DFT results

beta-gallium oxide (C2/m), diffusion of the S(O)-V(O) complex, path: the lowest for long-range travel along one line, charge 0
functional: DFT (r2SCAN)
remark: a doubtful electronic state; not checked against measurements
migration energy barrier: 3.37 eV

Si₀.₅Ge₀.₅(100) surface with OH on the dimer Si and H on the dimer Ge, in a zigzag pattern along each row, band of the Ge-H stretch of GeH bonded to three Si (one mode per cell) at the reacting site after the step O-H* + MoO2Cl2 → O-MoO2Cl* + HCl, 1.2 nm² cell
functional: r2SCAN+rVV10
remark: one random arrangement of the alloy; the product may have lower forms
ν̃_harm: 2086 cm⁻¹
anharmonic wavenumber estimated from a Morse potential: 2007 cm⁻¹
vibrational wavenumber in the harmonic approximation with hydrogen exchanged for deuterium: 1485 cm⁻¹

germanium, Liᵢ–V(Ge) center, net spin 1 μB at charge -2 and 0 μB at charge -3
functional: hybrid DFT (HSE06)
(2-/3-) thermodynamic transition level above the valence band edge: 0.49 eV
(2-/3-) thermodynamic transition level below the conduction band edge: 0.30 eV

H₃O⁺-assisted cleavage of the Sn–O bond by HF in water for the SnF₃-OSn(OH)₃ cluster model of SnO₂, 3 further explicit waters, etchant at 1 mol/L, its parts already together, a path on which the metal first binds the new group
functional: r2SCAN-D4/SMD//B3LYP-D4
remark: this method missed its lab check; a structure keeps a stray imaginary mode; includes the metal's uptake of water; the metal may hold too few waters; forms with a further bridge, which can be much lower, were left out
ΔG of the product complex vs. separated reactants (25 °C): -182.7 kJ mol⁻¹

fragmentation of adsorbed SiH₃CH₃ into adsorbed SiH₂CH₃ and one hydrogen adatom on the Si-terminated (111) face of C54 TiSi₂ precovered with bromine at an areal density of 8.8 atoms/nm², 1.36 nm² cell
functional: rev-vdW-DF2
remark: this method missed its lab check on clean surfaces' barriers; the layer has a lower arrangement that the search missed; the surface itself rearranges; the search may have missed a lower arrangement of the layer; may include a further rebuilding of the surface; the layer is metastable; it binds differently on the clean surface; the clean surface's value is doubtful
ΔE_a,app (covered − clean), with gas-phase reference states: 1.10 eV

CH₃CH(CH₃)NC(CH₂)NC(CH₃)CH₃ on Al/Cu-terminated η2-CuAl(001) (axis setting b < c < a)
functional: RPBE//rev-vdW-DF2
remark: the same calculation in rev-vdW-DF2 missed its lab check
formation energy w.r.t. CH₄(g) + NH₃(g) + H₂(g): 9.20 eV

amorphous ternary oxide containing gallium and zinc in a mole ratio of 1 to 2, O atom (bonded to 1 Ga and 2 Zn at 1.84 to 1.86 Å), defect-free, quenched sample 6
functional: HSE06 on r2SCAN geometries
remark: such values missed their lab check; a learned potential made the glass
NQCC C_Q for ¹⁷O: 3.54 MHz

near-interfacial Ga_i defect in an a-Al₂O₃/a-InGa₃Zn₂O₈ stack, 1.3 Å into the amorphous InGa3Zn2O8 from interface 1, bonded to 4 O at charge +3, bonded to 1 Ga + 3 O at charge +1
functional: TASK
remark: one site in one model; one charge is only metastable; includes a wider rearrangement of the stack; the defect moves or rebonds away from this site; not converged with the cell's size; an unsure charge correction; the same calculation in HSE06 missed its lab check
+3/+2 trap level above the valence band edge of amorphous InGa₃Zn₂O₈: 3.69 eV